Calculated properties

Within DFT-r2SCAN, Y4NiSb in P21/m is found to have a states at Fermi level with spin-orbit coupling of 0.60 per eV per atom.
Within DFT-r2SCAN, Sc10C3Sb4 in I4/mmm is found to have a states at Fermi level with spin-orbit coupling of 0.71 per eV per atom.
Within r2SCAN+rVV10, La5Sb4Te in #71 is found to have a states at Fermi level with spin-orbit coupling of 0.27 per eV per atom.
CaAg2PbCl8 in P2/m was studied in r2SCAN+rVV10, where its states at Fermi level with spin-orbit coupling equals 0.35 per eV per atom.
Within DFT-r2SCAN, the Ti-Au-Al compound TiAu3Al in #221 is found to have a states at Fermi level with spin-orbit coupling of 0.59 per eV per atom.
Within r2SCAN+rVV10, strontium lanthanum yttrium telluride (SrLa3Y2Te6) in #12 is found to have a states at Fermi level with spin-orbit coupling of 0.61 per eV per atom.
the Mo-Rh-Pt compound Mo2Rh3Pt3 in #6 was studied in DFT-r2SCAN, where its states at Fermi level with spin-orbit coupling equals 1.12 per eV per atom.
Within r2SCAN+rVV10, In2SnTe4 in P-42m is found to have a states at Fermi level with spin-orbit coupling of 0.04 per eV per atom.
Within DFT-r2SCAN, the Hf-Mo compound Hf3Mo in #71 is found to have a states at Fermi level with spin-orbit coupling of 0.86 per eV per atom.
Within r2SCAN+rVV10, La2Ba2Sb2O in #139 is found to have a states at Fermi level with spin-orbit coupling of 0.68 per eV per atom.
the Mg-Pt-In compound MgPtIn2 in #63 was studied in DFT-r2SCAN, where its states at Fermi level with spin-orbit coupling equals 0.34 per eV per atom.
potassium mercury bromide (K2Hg2Br5) in #12 was studied in r2SCAN+rVV10, where its states at Fermi level with spin-orbit coupling equals 0.07 per eV per atom.